DFT results

orthorhombic As₂FeMn [Pmc2₁] / r²SCAN / largest atomic moment 3.17 μB / magnetisation 0.00 T / size of the spin polarisation at Fermi level 0.00 % / lead of parallel spins over the best other order -37 meV per magnetic atom